Computed values

trigonal Cd2AsCl in P3m1, trigonal, biaxially strained by +1% in the (0001) plane | optB86b-vdW | energy relative to the unstrained cell: 1.244 meV/atom | mean in-plane stress, positive in tension: 0.788 GPa
rhombohedral ordered CoGe0.25Si0.75 in R3, rhombohedral, biaxially strained by +2% in the (0001) plane | DFT-PBEsol | energy relative to the unstrained cell: 10.60 meV/atom | mean in-plane stress, positive in tension: 7.738 GPa
ZrS3 in P21/m, +2% biaxial strain in the (001) plane, other dimensions held | r2SCAN+D3(BJ) | energy relative to the unstrained cell: 7.848 meV/atom | mean in-plane stress, positive in tension: 2.897 GPa
monoclinic Ga3PAs2 in Cm, monoclinic, uniaxial strain ε = -1.2% along [001] | SevenNet-l3i5 (machine-learned potential) | energy relative to the unstrained cell: 0.773 meV/atom | uniaxial stress, positive in tension: -0.899 GPa